OFR2 run on Au3AgZn4 (R-3m, #166) finished: DOS within ~0.2 eV of E_F = 0.240 states/eV per atom
TASK run on Cs3Br2I (P-3m1) (remark: doubtful) finished: m_e* = 0.59 m0
MACE-MPA-0+D3(BJ) (machine-learned potential) run on W4Se5STe2 (P1, #1) (remark: without LO-TO splitting) finished: top zone-centre optical mode = 354 cm⁻¹
r²SCAN+SOC run on In4NAs3 (P3m1, #156) finished: DOS within ~0.2 eV of E_F = 0.068 states/eV per atom
LDA run on BaSnF6 (R-3m) finished: calculated min. direct gap = 4.963 eV
r2SCAN run on RhNi2Al3 (P4/mmm, #123) finished: intrinsic resistivity at 300 K = 8.4 micro-ohm cm
PBEsol run on LaScO2S (P4mm, #99) (remark: without LO-TO splitting) finished: top zone-centre optical mode = 491 cm⁻¹
WC run on Li7O2I3 (I4/mmm, #139), using the Li7O2Br3 cell parameters finished: calculated min. direct gap = 4.420 eV
r2SCAN run on Li3Nb2BiO9 (P-3m1, #164) finished: m_e* = 0.42 m0
r2SCAN run on InAlB2N4 (Pm, #6) finished: mass density = 5.030 g cm⁻³, average distance from each atom to its closest neighbor = 1.694 angstrom, a-axis length = 4.744 angstrom, b-axis lattice constant = 2.894 angstrom, lattice parameter c = 5.276 angstrom, conventional unit-cell parameter β = 90.33 deg
r²SCAN-L run on Ta3Pd2 (I4/mmm), -1% biaxial strain in the (001) plane (remark: doubtful) finished: strain energy = 3.032 meV per atom
PET-MAD-S 1.6+D3(BJ) (machine-learned potential) run on CsRbCd2P2 (P4mm), -0.8% biaxial strain in the (001) plane finished: cell volume per atom = 27.7 Å^3/atom
PET-OMAD-S (machine-learned potential) run on Al3SbTe2 (Immm, #71) finished: arithmetic mean of the Voigt and Reuss shear moduli = 34.85 GPa, VRH Young's modulus = 88.78 GPa, VRH Poisson's ratio = 0.274, aggregate compressional wave velocity V_P = 4.563 km s⁻¹, shear sound speed (polycrystalline) = 2.547 km s⁻¹, Debye temperature (elastic) = 294.4 K
PET-MAD-S 1.6 (machine-learned potential) run on InGa5As6 (R3, #146) finished: enthalpy of formation = -0.41 eV/atom
MACE-MPA-0+D3(BJ) (machine-learned potential) run on Ge2AsPSe2 (P-1) finished: bulk modulus B = 27 GPa
PBEsol run on Cs4KClI4 (Immm, #71) (remark: doubtful) finished: directionally averaged hole effective mass (harmonic mean) = 1.671 m0